{"formula": "a-GaZnO (Ga:Zn = 1:1)", "case": "90 O atoms, melt-quench model no. 7, without defects", "xc": "r²SCAN", "remark": "such values missed their lab check; a learned potential made the glass", "mean size of the quadrupole coupling C_Q of ¹⁷O (over all) [MHz]": 4.07, "mean size of the quadrupole coupling C_Q of ¹⁷O (over the 60 bonded to 3 metals) [MHz]": 4.77, "mean size of the quadrupole coupling C_Q of ¹⁷O (over the 30 bonded to 4 metals) [MHz]": 2.68}
{"formula": "a-InGaZnO (In:Ga:Zn = 2:1:1)", "case": "free of defects", "xc": "LAK on r2SCAN geometries", "remark": "such values missed their lab check; a learned potential made the glass", "mean size of the quadrupole coupling C_Q of ¹⁷O (mean over 8 quenched samples) [MHz]": 3.27, "mean size of the quadrupole coupling C_Q of ¹⁷O (lowest of 8 quenched samples) [MHz]": 2.99, "mean size of the quadrupole coupling C_Q of ¹⁷O (highest of 8 quenched samples) [MHz]": 3.53, "scatter (1σ) of the mean size of the quadrupole coupling C_Q of ¹⁷O (over 8 quenched samples) [MHz]": 0.19, "mean size of the quadrupole coupling C_Q of ⁶⁷Zn (mean over 8 quenched samples) [MHz]": 23.0, "mean size of the quadrupole coupling C_Q of ⁶⁷Zn (lowest of 8 quenched samples) [MHz]": 20.3}
{"formula": "a-InGaO (In:Ga = 1:5)", "case": "108 O atoms, melt-quench model no. 7, without defects", "xc": "r²SCAN", "remark": "such values missed their lab check; a learned potential made the glass", "mean size of the quadrupole coupling C_Q of ¹⁷O (over all) [MHz]": 4.78, "mean size of the quadrupole coupling C_Q of ¹⁷O (over the 89 bonded to 3 metals) [MHz]": 5.18, "mean size of the quadrupole coupling C_Q of ¹⁷O (over the 19 bonded to 4 metals) [MHz]": 2.90}
{"formula": "amorphous Ga-Zn oxide (Ga:Zn = 5:1)", "case": "defect-free", "xc": "r2SCAN with semicore states", "remark": "such values missed their lab check; a learned potential made the glass", "mean size of the quadrupole coupling C_Q of ¹⁷O (mean over 8 quenched samples) [MHz]": 4.96, "mean size of the quadrupole coupling C_Q of ¹⁷O (lowest of 8 quenched samples) [MHz]": 4.78, "mean size of the quadrupole coupling C_Q of ¹⁷O (highest of 8 quenched samples) [MHz]": 5.24, "scatter (1σ) of the mean size of the quadrupole coupling C_Q of ¹⁷O (over 8 quenched samples) [MHz]": 0.17, "mean size of the quadrupole coupling C_Q of ⁶⁷Zn (mean over 8 quenched samples) [MHz]": 21.6, "mean size of the quadrupole coupling C_Q of ⁶⁷Zn (lowest of 8 quenched samples) [MHz]": 18.4}
{"formula": "amorphous In-Ga-Zn oxide (In:Ga:Zn = 2:3:1)", "case": "102 O atoms, defect-free, quenched sample 5", "xc": "r²SCAN", "remark": "such values missed their lab check; a learned potential made the glass", "mean size of the quadrupole coupling C_Q of ¹⁷O (over all) [MHz]": 3.96, "mean size of the quadrupole coupling C_Q of ¹⁷O (over the 59 bonded to 3 metals) [MHz]": 4.88, "mean size of the quadrupole coupling C_Q of ¹⁷O (over the 41 bonded to 4 metals) [MHz]": 2.57}